formula; space group; system; functional; remark; N(E) within ~0.4 eV of E_F [states/eV per atom]
Ba2 Ga1 Pd4 Zn3; P-4m2, tetragonal; neutral Ga-on-Zn antisite defect (4-fold site), calculated in a cell of 30 atoms; r²SCAN+SOC; -; 0.445
CaPtGeSi2; I4mm; Pb substituting for Ge, 1 in 9; r2SCAN meta-GGA; -; 0.277
In1 O1 Sr3; Pm-3m, cubic; In-site Sn, 1 of 7 replaced; vdW-DF2; doubtful: the average over energy may be far from the value at the Fermi level itself, and can even change the other way; 0.635
Zr3RuAl3Ge2; P31m; Ga substituting for Ge, 1 in 6; DFT (PBEsol); -; 0.523
SrAuP; P-6m2; Ba substituting for Sr (site 1 of 2), 1 in 12; r²SCAN-L; -; 0.173
PtAg3; Pm-3m; Bi substituting for Pt, 1 in 8; MS1; -; 0.292
Ga1 Sr3 Zn3; P-1, triclinic; Zn-site Cu (next to 2 Zn), 1 of 12 replaced; r2SCAN meta-GGA; -; 0.623
Al1 Mo1 V4; P4/mmm, tetragonal; neutral vanadium-on-Al antisite defect, calculated in a cell of 24 atoms; r²SCAN-L; -; 1.088